Simulation summary

compound; space group; system; functional; remark; result
alpha-ZnP2O6; C2/c; O vacancy, site 8f at 0.15 0.49 0.46; r2SCAN with HSE06 band edges; further charges may be stable; "transition level above valence band (+2/0) 3.04 eV; transition level below conduction band (+2/0) 4.04 eV; transition level above valence band (0/-1) 5.49 eV; transition level below conduction band (0/-1) 1.59 eV; transition level above valence band (-1/-2) 5.79 eV; transition level below conduction band (-1/-2) 1.29 eV"
orthorhombic CdGaON; Pca2₁; point defect O_{N}; r2SCAN with HSE06 band edges; Its formation energy is below zero at every Fermi level, so either the crystal takes up this defect in bulk, or a competing phase that would limit it isn't listed; "transition level above valence band (+1/0) 1.63 eV; transition level below conduction band (+1/0) 0.02 eV"
zircon-type HfSiO₄; -; nearest-neighbor Si_{Hf}–V_{O} pair; r2SCAN; -; "transition level above valence band (+2/0) 2.88 eV; transition level above valence band (0/-1) 3.94 eV; transition level above valence band (-1/-2) 4.54 eV"
Mg4SnSe6; Cc; Sb on Sn's site; r2SCAN+rVV10 with HSE06 band edges; further charges may be stable; "transition level above valence band (+1/-1) 1.81 eV; transition level below conduction band (+1/-1) 0.87 eV"
cubic CaF₂; Fm3̄m; nearest-neighbor La_{Ca}–O_{F} pair; HSE06; the host may rearrange around La_Ca–O_F(+2); "transition level above valence band (+2/+1) 1.64 eV; transition level below conduction band (+2/+1) 7.81 eV"
ZB InP; -; nearest-neighbor Cd_{In}–V_{P} pair; r2SCAN; at or just beyond a band edge in HSE06; transition level above valence band (0/-1) 1.10 eV
monoclinic LuNbO₄; P2/c; point defect Nb_{Lu}; HSE06; -; "transition level above valence band (+2/+1) 2.86 eV; transition level below conduction band (+2/+1) 2.11 eV; transition level above valence band (+1/0) 4.21 eV; transition level below conduction band (+1/0) 0.76 eV"
BeGeN2; Pna21; interstitial N; r2SCAN with HSE06 band edges; -; "transition level above valence band (+2/+1) 0.51 eV; transition level below conduction band (+2/+1) 4.52 eV; transition level above valence band (+1/0) 1.90 eV; transition level below conduction band (+1/0) 3.12 eV; transition level above valence band (0/-1) 2.71 eV; transition level below conduction band (0/-1) 2.32 eV"